With r²SCAN+rVV10 and r²SCAN, we obtain for VAg₃Se₂S₂ (Cmm2, no. 35) a strongest infrared line of 397 cm-1, a strongest infrared line's intensity of 226 km/mol, a total infrared intensity of 503 km/mol and a highest polar longitudinal frequency of 408 cm-1.
Calculations on Sc₂SeO₆ (P321, no. 150) (T/K = 300) with r2SCAN meta-GGA yield a median free path (heat carriers) of 45 nm, a median speed (heat carriers) of 3.7 km/s and a median lifetime (heat carriers) of 11 ps.
With r2SCAN meta-GGA, we obtain for silver indium tungstate (C2/c, no. 15) (T/K = 300) a lattice thermal conductivity within one 100 nm grain (a) of 2.6 W/(m K), a lattice thermal conductivity within one 100 nm grain (b) of 1.8 W/(m K) and a lattice thermal conductivity within one 100 nm grain (c) of 4.2 W/(m K).
With r²SCAN+U, we obtain for Fe₃B₂O₆ (Pnnm, no. 58) (T/K = 600) a lattice thermal conductivity within one 100 nm grain (a) of 2.6 W/(m K), a lattice thermal conductivity within one 100 nm grain (b) of 2.4 W/(m K) and a lattice thermal conductivity within one 100 nm grain (c) of 1.9 W/(m K).